{"compound": "gas-phase electron-impact dissociative ionization e + W(CO)4(PH3) → W(CO)4⁺ + PH3 + 2e", "method": "PBE0-D3(BJ)//ωB97X-D3(BJ)", "remark": "not checked against measurements", "0 K thermochemical threshold energy [eV]": 9.90}
{"compound": "dissociative ionization of gas-phase HfH2F2 by electron impact to give HfH2F⁺ + F + 2e⁻", "method": "r2SCAN-D4//ωB97X-D3(BJ)", "remark": "not checked against measurements", "0 K thermochemical threshold energy [eV]": 14.75}